hydroxylated monoclinic HfO2(-111), with 2.3 terminal OH and 2.3 bridging OH per nm², surface O atom (bonded to Hf, and to Hf of the adsorbate; 0.3 Å above the adsorbate-free surface's top heavy atom) beside the adsorbed product of the step O-H* + O-Hf(NMe2)3* → (O)2Hf(NMe2)2* + HNMe2 (earlier: Hf(NMe2)4 binds at O-H and loses NMe2 as HNMe2), coverage 0.76 per nm² by r2SCAN+rVV10 (remark: the product may have lower forms) -> d(O–Hf) 2.01 Å, interatomic distance of the O-Hf bond (substrate to adsorbate) 1.92 Å
hydroxylated α-cristobalite SiO2(101) (single silanols, 4.9 OH/nm²), O atom (in Cl2HfO; bonded to Hf; accepting an H bond from O) of the adsorbed product of the step O-HfCl3* + O → O-HfOCl2* + Cl (earlier: HfCl4 binds at O-H and loses Cl as HCl), adsorption density 0.61 nm⁻² by r2SCAN+rVV10 (remark: the product may have lower forms) -> d(O–Hf) 1.97 Å, H···A distance as acceptor A in O–H···A 1.72 Å, vertical offset Δz from the highest non-H atom of the pre-adsorption surface 1.3 Å